DFT results

MS2 predicts that SrSc2Si2 (space group P4mm, tetragonal) has a calculated E_g of 0.67 eV.
MS2 predicts that NiCuAl2 (space group P4/mmm) has a calculated E_g of 0.00 eV.
DFT-LDA predicts that ordered In0.75Al0.25P0.5As0.5 (space group Cm, monoclinic) (+4.5% biaxial strain in the (100) plane) has a calculated E_g of 0.16 eV.
PBE0@PBE gives BaPbSn2O6 (space group P4/mmm, tetragonal) a calculated E_g of 3.06 eV.
PBE+D3(BJ) predicts that Rb2S3 (rubidium trisulfide) (space group Cmc21, orthorhombic) has a calculated E_g of 1.36 eV.
DFT-LDA gives Zn2SSe (space group P3m1) (-2.4% biaxial strain in the (0001) plane) a calculated E_g of 1.41 eV.
rev-vdW-DF2 gives SnMoSe4 (space group P2/m, monoclinic) (on the lattice of SnMoS4) a calculated E_g of 0.00 eV.
PBE0 predicts that CuAlCr4S8 (space group F-43m, cubic) (-1.5% biaxial strain in the (001) plane) has a calculated E_g of 2.16 eV.